Simulation summary

triclinic C16H10HgN4O2 in P-1, at 1 GPa by r2SCAN+D3(BJ) (remark: doubtful) => hole effective mass m_h* harmonically averaged over directions 1.502 mₑ
tetragonal RbCdCl2Br in P4/mmm, +2% uniaxial strain along [001], other dimensions held by LDA => hole effective mass m_h* harmonically averaged over directions 0.569 mₑ